Computed values

r²SCAN run on TaMo₃Au₂ [Amm2, No. 38] finished: cell volume per atom = 16 Å³ per atom
GGA-PBEsol run on CaZrHf₂O₇ [C2, No. 5] finished: electron effective mass = 0.51 m0
r²SCAN-L run on Ag₂Cu₂Sn [I4mm, No. 107] finished: formation enthalpy = 0.2 eV/atom
HSE run on SrIn₂I₄ [C2/m, No. 12] finished: cell volume per atom = 47 Å³ per atom